Calculated properties

Compound, Symmetry, Method, Average volume per atom [Å3/atom]
Br₈Fe₂Hg, No. 12, r2SCAN+U+rVV10, 31.3